Computed values

1. BaRu₂O₆ (10-12) surface (space group P-31m): DFT-r2SCAN surface energy 0.77 J/m2
2. Fe₄Al₃Si (space group I4/mmm): DFT-r2SCAN formation energy -0.19 eV/atom
3. TiSn₂O₆ (space group P4₂/mnm), gap: G0W0, wavelength: 589, thickness: 500: G0W0@r2SCAN theoretical band gap by G0W0 to which the spectrum is moved 3.94 eV
4. SmCu4Hg (space group F-43m): DFT-r2SCAN volume 15.6 Å³/atom
5. CaMgS₂ (space group R-3m): diffusion Monte Carlo on cohesion (with LDA's fixed nodes, against r2SCAN) correction by diffusion Monte Carlo to the cohesive energy -0.11 eV per atom
6. K₂BaF₄ (space group I4₁/amd): DFT-HSE06 theoretical least direct gap 8.06 eV, theoretical band gap with spin-orbit coupling 8.00 eV
7. K₈Sb₂Se (space group Immm): DFT-r2SCAN net magnetic moment 0.00 μB/atom
8. luzonite Cu₃AsS₄ (1 1 1) surface: DFT-r2SCAN surface energy 0.38 J/m2